[r2SCAN+rVV10] RuAl(110) with a terrace F coverage of 9.0 nm⁻², etch step *AlF + *F → AlF2(g) (the Al is an adatom, and takes F from the terrace), A = 1.00 nm² per surface cell (remark: r2SCAN+rVV10's magnetism here may be an artefact): Bader charge of the reacting Ru atom at the transition state = -1.33 e, Bader charge of the reacting F atom at the transition state = -0.87 e
[r2SCAN-D4//PBE0-D3(BJ)] gas-phase reaction RhI3 → RhI2 + I (remark: not checked against measurements; a ground state's spin is unsure): bond dissociation enthalpy at 298 K = 176.5 kJ/mol
[HSE06] Ga1 N1, Si-on-N substitution, total magnetization (μB): 1 for q = +4, 0 for q = +3, metastable minimum for q = +4 (remark: it has rearranged away from the named sites; one charge is never the lowest (negative U); the same atoms are lower as another defect; an unsure charge correction; such values missed their lab check): emission width at 0 K (electron capture at charge +4) = 0.38 eV
[r2SCAN+rVV10] methylated amorphous SiO2 (a model of SiOCH), with 2.8 Si-CH3 and 1.4 OH per nm², reaction OH* + triazole → C2H2N3* + H2O (triazole = 1,2,4-triazole), 1.45 nm² cell (remark: not checked against measurements; one patch of a glass that a learned potential made; the slab may have a lower form): reaction energy (from the separated reactants to the adsorbed products) = 0.23 eV, reaction energy (from the separated reactants to the separated products) = 0.44 eV, desorption energy of the gaseous product = 0.21 eV
[r2SCAN ΔSCF on r2SCAN+rVV10 geometries] bare Mo(110), surface Mo atom (bonded to H and 10 Mo, and to As of the adsorbate; level with the adsorbate-free surface's top heavy atom) beside reacted AsH3 (split into As (on Mo) and 3 × H (on Mo)), coverage 0.89 per nm² (remark: its lab check passed, but had no case like this; other products may be lower): core-level Mo 3d5/2 binding energy (from the Fermi level, calibrated to one measured line) = 227.84 eV, core-level Mo 3d5/2 binding-energy shift (relative to the substrate's own line) = -0.06 eV, initial-state part of the Mo 3d5/2 shift (relative to the substrate's own line) = 0.03 eV, final-state (screening) part of the Mo 3d5/2 shift (relative to the substrate's own line) = -0.09 eV
[HSE06 + Boltzmann transport with a constant relaxation time] Ca2 N1 (R-3m, no. 166), geometry optimized at the r²SCAN level (remark: the same calculation in r2SCAN missed its lab check on Hall coefficients for a constant mean free path; without dispersion, so weakly bound layers or chains may lie too far apart; so anisotropic that a polycrystal's value can lie far from the mean): ordinary weak-field Hall coefficient at 295 K (negative if electron-like) (field along a) = -8.42 ×10⁻¹⁰ m³/C, ordinary weak-field Hall coefficient at 295 K (negative if electron-like) (field along c) = -4.57 ×10⁻¹⁰ m³/C, ordinary weak-field Hall coefficient at 295 K (negative if electron-like) (averaged over directions) = -7.13 ×10⁻¹⁰ m³/C
[PBEsol ΔSCF on r2SCAN+rVV10 geometries] bare CoSi2(111), ending in a Si-Co-Si trilayer, C atom (in C2H5; bonded to 2 H and C, and to Si of the surface) of reacted GaEt3 (split into C4H10Ga (on Co and Si) and C2H5 (on Si)), coverage 0.91 per nm² (remark: its lab check passed, but had no case like this; other products may be lower): core-level C 1s binding energy (from the Fermi level, calibrated to one measured line) = 283.43 eV
[r²SCAN] Si2 Ta1 (P6222, no. 180), Co-on-Ta substitution: Bader charge of Co = 0.03 e, magnetic moment of Co = 1.13 μB, relaxation volume = -5.9 Å³, shortest Co-Si distance = 2.52 Å, shortest Co-Ta distance = 3.24 Å
[ωB97M-V/C-PCM//B3LYP-D4] Si–C bond cleavage by HF in the low-k organosilicate cluster model Si(OH)3-CH3 in aqueous solution, 3 extra explicit H2O, [etchant] = 1 M, associative pathway (remark: this method missed its lab check): Gibbs energy barrier at 25 °C (largest rise from the reactants or any minimum reached first) = 165.1 kJ/mol, log10 of the Eyring rate per bond in s⁻¹ (25 °C, 1 mol/L of etchant) = -16.1
[r²SCAN] O interstitial in an electrode/dielectric/electrode stack of (001)-oriented monoclinic HfO2 between TiN(111), 0.9 Å from the outermost atomic plane of the electrode at interface 1, 6.3×10¹³ cm⁻² (remark: one site in one model; only its sign was checked against measurements): shift of the electron barrier (positive if the effective work function rises) = 0.04 eV
[LAK on r2SCAN geometries] amorphous mixed oxide of indium, gallium and zinc in the atomic proportions 1:1:4, Zn atom (bonded to 4 O at 1.94 to 2.00 Å), defect-free, melt-quenched sample 1 (remark: such values missed their lab check; a learned potential made the glass): quadrupole coupling C_Q of ⁶⁷Zn = 10.8 MHz
[LDA] rutile TiO2 with 2 Y for Ti and 1 O vacancy in 8 formula units, lowest arrangement found, (001) film at -2% biaxial strain, space group C2, the ideal rutile cell's axes a ≤ b (remark: the same calculation in r2SCAN+rVV10 missed its lab check; the cell is polar, so this may be a frozen ferroelectric's response; its symmetry isn't settled; r2SCAN+rVV10 missed a lab check of how strain shifts anatase's soft mode; undoped rutile TiO2 comes out much too soft): soft-mode frequency along a = 15 cm-1, soft-mode frequency along b = 15 cm-1, soft-mode frequency along c = 15 cm-1, soft-mode share of the ionic permittivity along a = 0.49, soft-mode share of the ionic permittivity along b = 0.49, soft-mode share of the ionic permittivity along c = 0.32
[PBEsol] Rh self-diffusion along the coincidence interface of Rh(111) with bcc Ta(110), 6:5 surface unit cells, twist angle 19.5°, in-plane strain in Ta of -0.4% and -2.4% (remark: the same calculation in r2SCAN missed its lab check; an idealized interface; metastable, as the host can rebuild around the defect; the defect probably lies lower away from the interface): activation energy in the easiest direction minus the bulk's = -0.58 eV
[ωB97M-V//ωB97X-D3(BJ)] gas-phase dissociative electron attachment e⁻ + Al(vinyl)Cl2 → Al(vinyl)Cl + Cl⁻ (remark: not checked against measurements): thermochemical threshold energy at 0 K = 1.62 eV
[RPBE ΔSCF on r2SCAN+rVV10 geometries] H/Ru(0001) (1 ML, fcc hollow), surface Ru atom (bonded to 2 H and 9 Ru, and to O of the adsorbate; level with the adsorbate-free surface's top heavy atom; one of 3 alike) beside reacted RuO4 (turned into HO4Ru (with H from the slab, on Ru)), surface coverage 0.99 nm⁻² (remark: its lab check passed, but had no case like this; other products may be lower): core-level Ru 3d5/2 binding energy (from the Fermi level, calibrated to one measured line) = 279.93 eV, core-level Ru 3d5/2 binding-energy shift (relative to the substrate's own line) = -0.07 eV
[LAK ΔSCF on r2SCAN geometries] non-crystalline In-Ga oxide of metal composition In:Ga = 3:1, In atom (with a share of the trapped electrons; neighbours O at 2.19, 2.20, 2.27, 2.42 and 2.44 Å; nearest metal In at 2.97 Å; 2.66 Å from the defect) at interstitial H (charge -1; as a hydroxyl; nearest metals In at 2.5 Å, In at 2.7 Å, In at 2.7 Å, In at 2.7 Å and In at 2.8 Å) (remark: not checked against measurements; a learned potential made the glass; it may ionize in a larger cell; metals trap two of the electrons, and in HSE06 such forms are almost never as stable as charge +1; without the cell's charged background, about 0.2 eV higher per unit of positive charge): core-level In 3d binding-energy shift (relative to its element's mean in the defect-free film) = -0.61 eV
[LAK on r2SCAN geometries] Ge (Fd-3m) with Te on 3.12% of the Ge sites (1.4×10²¹ cm⁻³), periodic array of neutral dopants, at the undoped r2SCAN lattice, no spin-orbit coupling, conduction band edge taken at L (remark: not checked against measurements): shift on doping of the lowest level into which the conduction band edge splits = -0.538 eV, spectral weight of the lowest level into which the conduction band edge splits = 22 %, shift on doping of the second-lowest level into which the conduction band edge splits = -0.097 eV, spectral weight of the second-lowest level into which the conduction band edge splits = 74 %
[r2SCAN ΔSCF] Ga1 In1 O4 Zn1 (P2/m, no. 10), pair made of a Mg-on-Zn substitution and a Sn-on-In substitution, Ga and Zn ordered in rows, charge +1, on the In site with 6 O at 2.17 to 2.23 Å, atom: O with 1 Mg at 2.03 Å, 1 Sn at 2.08 Å and 2 In at 2.21 to 2.22 Å, 2.0 Å from the defect (remark: such values missed their lab check): core-level O 1s binding-energy shift (relative to the same site in the perfect crystal) = 0.62 eV, core-level O 1s binding-energy shift (relative to the mean over O's sites in the perfect crystal) = 0.38 eV, initial-state part of the O 1s shift (relative to the same site in the perfect crystal) = 0.50 eV, final-state (screening) part of the O 1s shift (relative to the same site in the perfect crystal) = 0.12 eV
[PBE0-D3(BJ) on r2SCAN+rVV10 geometries] HfO2 in the amorphous state, one Ne atom, at the bottleneck of one simulation cell, centered 1.56 Å from the nearest atom of the unperturbed glass, shortest guest–host contact Ne···O 2.21 Å (remark: not checked against measurements; a learned potential made the glass; bonds of the glass change; the gas only turns or shifts at the saddle): barrier to permeation (highest point of the easiest path through the glass, relative to the free gas) = 2.69 eV
[B2GP-PLYP-D3(BJ)//ωB97X-D3(BJ)] Pt(CO)2⁺ + PF3⁻ channel in the electron-impact ion-pair dissociation of gas-phase Pt(CO)2(PF3) (remark: not checked against measurements): thermochemical threshold energy at 0 K = 10.60 eV
[DD-r2SCAN] sapphire (Al2O3), Ir interstitial, μ_tot(q = +1) = 0 μB, μ_tot(q = 0) = 1 μB (remark: one charge is never the lowest (negative U); such values missed their lab check): vertical emission energy if radiative (electron capture at charge +1) = 1.40 eV, vertical photoionization energy (electron release from charge 0) = 5.88 eV, vertical emission energy if radiative (hole capture at charge 0) = 4.26 eV, vertical photoionization energy (hole release from charge +1) = 8.74 eV
[PBEsol] GaN (wurtzite), Zn content 16.7% and Si content 16.7% of cation sites, single-domain, fully relaxed Ga32Zn8Si8N48 supercell, one special quasi-random structure (remark: the same calculation in r2SCAN+rVV10 missed its lab check): piezoelectric constant d33 = 2.7 pm/V, piezoelectric constant d31 = -1.5 pm/V, piezoelectric constant d15 = -3.2 pm/V, piezoelectric constant d33,f of a clamped film (along c) = 1.93 pm/V
[harmonic transition-state theory on r2SCAN+rVV10//rev-vdW-DF2] Zn(C2H5)2* → Zn(C2H5)* + C2H5* on Rh(111) precovered with 6.0 Cl atoms/nm², lateral cell area: 1.01 nm² (remark: the same calculation in rev-vdW-DF2 missed its lab check on clean surfaces' barriers; the slab's lower magnetic state isn't used; may be too fast, as any rise to the separated fragments isn't counted): log10 of the forward rate constant in s⁻¹ (200 °C) = 12.9, log10 of the forward rate constant in s⁻¹ (300 °C) = 12.9, log10 of the forward rate constant in s⁻¹ (400 °C) = 12.9
[transition-state theory on r2SCAN+rVV10] clean tungsten (110) surface, HfCl4 adsorbed on a full inhibitor layer of bis(dimethylamino)dimethylsilane (bound by SiMe2(NMe2)2 → SiC4H12N* + C2H6N*; 1.3 per nm²), less one molecule per cell,, slab cell with a surface area of 1.48 nm² (remark: not checked against measurements; with estimated vibrations): Arrhenius activation energy of molecular desorption (250 °C) = 2.88 eV, log10 of the prefactor of molecular desorption in s⁻¹ (250 °C) = 18.3, log10 of the rate constant of molecular desorption in s⁻¹ (150 °C) = -16.0, log10 of the rate constant of molecular desorption in s⁻¹ (250 °C) = -9.5, log10 of the rate constant of molecular desorption in s⁻¹ (350 °C) = -5.0
[r2SCAN-D4/SMD//B3LYP-D4] aqueous-phase Si–N bond cleavage by H2O, aided by ethylenediamine, in the SiN_x model cluster Si(NH2)3-N(SiH3)2, explicit solvation by 3 further H2O, 1 mol dm⁻³ etchant, associative mechanism as an alternative to the lowest route found (remark: this method missed its lab check; ωB97M-V's Si-N barriers are far below those from measured etch rates): Gibbs energy barrier at 25 °C (largest rise from the reactants or any minimum reached first) = 87.5 kJ/mol
[rev-vdW-DF2] the reaction Mo(NH)Cl3* → MoNCl3* + H* on Mo/N-terminated β-Mo2N(001) (remark: this method puts whole depositions too far uphill; the program warned about an electronic state): reaction energy (each species adsorbed separately) = -0.09 eV
[scalar-relativistic r2SCAN] isolated P⁰–Ti⁰ atom pair, lowest-lying state found, unrestricted orbitals: expectation value of S² (0.45 Å apart) = 0.76, expectation value of S² (0.5 Å apart) = 0.76, expectation value of S² (0.6 Å apart) = 1.53, expectation value of S² (0.7 Å apart) = 3.76, expectation value of S² (0.8 Å apart) = 1.59, expectation value of S² (0.9 Å apart) = 3.76
[optB88-vdW//rev-vdW-DF2] CH2NH(ads) → CH2N(ads) + H(ads) on Si-terminated RhSi(011) (MnP type, axes b < a < c) (remark: not checked against measurements): reaction energy (each species adsorbed separately) = 0.25 eV
[r2SCAN + Boltzmann transport with a constant relaxation time] Cu1 La1 Pb1 (P63/mmc, no. 194), geometry optimized at the r²SCAN level (remark: this method missed its lab check on Hall coefficients for a constant mean free path; the mean Hall coefficient's sign depends on the scattering that is assumed; so anisotropic that a polycrystal's value can lie far from the mean): ordinary weak-field Hall coefficient at 295 K (negative if electron-like) (field along a) = 37.2 ×10⁻¹⁰ m³/C, ordinary weak-field Hall coefficient at 295 K (negative if electron-like) (field along c) = 32.8 ×10⁻¹⁰ m³/C, ordinary weak-field Hall coefficient at 295 K (negative if electron-like) (averaged over directions) = 35.7 ×10⁻¹⁰ m³/C
[r²SCAN] wurtzite ZnO (P63mc), Mg on Zn's site next to interstitial H, charge +1, Cs symmetry, local vibrational mode: the 5th highest of 7 found about its light atoms, in a phonon gap: share of the mode's kinetic energy (on an O 0.97 Å from the defect's H) = 0.51, share of the mode's kinetic energy (on the defect's Mg) = 0.12, share of the mode's kinetic energy (on an O 1.96 Å from the defect's Mg) = 0.03
[HSE06-D3(BJ)//r2SCAN+rVV10] hydroxylated m-ZrO2(-111) with 4.5 bridging OH groups per nm², reaction O-H* + TiCl4 → O-TiCl3* + HCl (first ligand exchange), lateral cell area of 1.33 nm² (remark: r2SCAN+rVV10 missed its lab check on barriers): activation barrier (from the adsorbed state) = 0.83 eV, transition-state energy (relative to the separated reactants) = -2.49 eV, reverse barrier (from the adsorbed products) = 0.42 eV, overall barrier (largest rise from any state to a later one, desorption included) = 0.90 eV
[HSE06 on r2SCAN geometries] amorphous mixed oxide of indium, gallium and zinc in the atomic proportions 5:1:3, O atom (bonded to 4 In; 3.93 Å from the defect) at interstitial H (charge -1; as a hydroxyl; nearest metals Zn at 2.4 Å, Zn at 2.5 Å, In at 2.5 Å, In at 2.9 Å and In at 3.3 Å) (remark: such values missed their lab check; a learned potential made the glass; it may ionize in a larger cell; metals trap two of the electrons, and in HSE06 such forms are almost never as stable as charge +1; includes a lasting rearrangement of the glass): quadrupole coupling C_Q of ¹⁷O = -1.51 MHz